DFT-PBEsol predicts that the (111) surface of vacancy-ordered double perovskite Rb2SnCl6 in Fm-3m (11.7 Å film) has a surface energy of 0.1 J/m².

WC gives substitutional tungsten on the molybdenum site in orthorhombic Mo2C (12.5% W substitution) a density of states within about 0.4 eV of the Fermi level of 0.540 states/eV per atom.

DFT (LDA) gives a (11-20) film of InGaN2 (about 8 Å thick (on the ordered crystal's own axes), with Y for the outermost In) an ionization potential of 4.0 eV.

DFT-PBE gives ordered B3Al0.5In0.5P2As2 in P1 (remark: doubtful: it includes the strain energy of another functional's geometry) a formation energy of 0.0 eV per atom.

PET-MAD-S 1.6 (machine-learned potential) gives ordered In0.8Al0.2P0.2As0.8 in R3m a formation energy of -0.4 eV per atom.

DFT-PBE gives substitutional silicon on the aluminum site (site 2 of 4) in IrAl in P3m1 (biaxial ε∥ = -3% on (0001), doping level 1/16) a density of states within about 0.4 eV of the Fermi level of 0.548 states/eV per atom.

DFT-r2SCAN predicts that Zr substituting for Ti (next to 3 S and 3 Se) in Ti3SeS2 in Cm (1 in 18) (remark: doubtful: it includes the strain energy of another functional's geometry) has a substitution energy of -0.1 eV.

WC gives Bi substituting for Sn in HfSnS4 in P-3m1 (1 in 4) (remark: doubtful) a net spin moment of the cell of 0.010 μB and a largest spin moment on one atom of 0.002 μB.